DFT results

With r²SCAN+D3(BJ)-ATM, we obtain for MoSeTe [R3m] a calculated band gap of 0.86 eV. Calculations on MgZnO₂ [R3m] ((0001)-plane biaxial strain: -0.8%) with PBEsol yield a calculated band gap of 1.61 eV. When Mg0.5Zn0.5O (alloy) is measured, the band gap is 4.5 eV (film). Calculations on a 2D sheet of cadmium chloride with HSE06@PBE yield a calculated band gap of 5.18 eV. Calculations on YAl2N3 [Immm] with HSE06 yield a calculated band gap of 2.50 eV. With B3LYP, we obtain for PbGe₃Se₄ [Pm] ((001)-plane biaxial strain: +3%) a calculated band gap of 1.99 eV. With HSE06, we obtain for BaSrZn₂O₂S₂ [Amm2] a calculated band gap of 3.46 eV. With r2SCAN, we obtain for Ba₂TiSnO₆ [P4/mmm] (fixed Sr₂TiSnO₆ cell) a calculated band gap of 2.27 eV. Calculations on CuPt-ordered InGaAs₂ with PBE0 yield a calculated band gap of 1.09 eV. When Ga0.5In0.5As (alloy, F-43m) is measured, the band gap is 0.72 eV (polycrystal, 300 K, direct, n = 5e16 to 2.5e18 cm-3, photoconductivity). With HSE06, we obtain for scandium tantalate [P4̄m2] (fixed YTaO₄ cell) a calculated band gap of 4.08 eV. With PBE, we obtain for Zr₂Ti₃N₅ [R3̄m] (-1% uniaxial deformation along [11̄00]) a calculated band gap of 0.00 eV. Calculations on InAlPSb [P3m1] ((112̄0) biaxial strain, ε∥ = -3%, ε⊥ = 0) with PBE yield a calculated band gap of 0.00 eV. Calculations on Zn₂GeSiN₄ [Pc] ((010)-plane biaxial strain: -1.5%) with r2SCAN yield a calculated band gap of 3.33 eV.